Computed values

Within r²SCAN+rVV10, YPt2(110) (Fd-3m) deposited on GeTe(110) (Fm-3m) (remark: this method failed a lab check: work of separation) is found to have a work of separation of 2.25 J/m². R-3 MgTiO3(0001) on Fm-3m MgS(100) was studied in r²SCAN+rVV10, where its work of separation equals 0.607 J/m², its shortest distance across equals 2.12 Å and its interface dipole equals -0.787 eV.